Computed values

MACE-MPA-0 (machine-learned potential) predicts that a neutral Zn-site vacancy (VZn) in Sc-Pt-Zn compound ScPt2Zn3 [P6/mmm] (36-atom cell, μi = μi(pure element)) has a defect formation energy of 1.02 eV.

SevenNet-l3i5 (machine-learned potential) predicts that a neutral F vacancy in CaRhAsF [P4/nmm] (32-atom cell, from the pure elements) has a defect formation energy of 4.46 eV.

SevenNet-0 (machine-learned potential) gives a neutral P vacancy in Ta2BP [P63/mmc] (32-atom cell, from the pure elements) a defect formation energy of 2.35 eV.

HSE06 hybrid DFT gives a neutral Ru vacancy (site 3 of 3) in Ru5Al6 [C2/m] (33-atom cell, Al-rich) (remark: doubtful: it includes the strain energy of another functional's geometry) a defect formation energy of 0.19 eV.

HSE06 hybrid DFT predicts that a neutral Ge vacancy in GeSe2 [I-42d] (30-atom cell, Ge-rich) (remark: doubtful: it includes the strain energy of another functional's geometry) has a defect formation energy of 2.27 eV.

DFT-LDA gives a neutral Sn-site vacancy (VSn) in cadmium tin oxide (Cd2SnO4) [Pbam] (28-atom cell, μi = μi(pure element)) (remark: doubtful: it includes the strain energy of another functional's geometry) a defect formation energy of 11.90 eV.

SOGGA predicts that a neutral Fe-site vacancy (VFe) in FeOBr [P2/c] (24-atom cell, μi = μi(pure element)) (remark: doubtful: it includes the strain energy of another functional's geometry) has a defect formation energy of 2.72 eV.

r2SCAN meta-GGA gives a neutral Te vacancy in LaCuOTe [P4/nmm] (32-atom cell, from the pure elements) a defect formation energy of 2.61 eV.

r2SCAN meta-GGA gives a neutral Tb-on-Ru antisite in TbRuGa3 [Pm-3m] (30-atom cell, from the pure elements) (remark: doubtful: it includes the strain energy of another functional's geometry) a defect formation energy of 3.32 eV.

SevenNet-l3i5 (machine-learned potential) gives a neutral Ag-on-Al antisite (site 2 of 3) in Ba2Ag3Al4Sn [P-4m2] (30-atom cell, from the pure elements) a defect formation energy of 0.34 eV.

r²SCAN+D3(BJ) gives a neutral W vacancy (site 1 of 2) in VW2TaS8 [P3m1] (36-atom cell, from the pure elements) (remark: doubtful) a defect formation energy of 5.96 eV.

DFT (PBEsol) gives a neutral Li-site vacancy (VLi) (site 1 of 2) in lithium magnesium zinc nitride (Li2MgZnN2) [R3m] (24-atom cell, μi = μi(pure element)) a defect formation energy of 1.92 eV.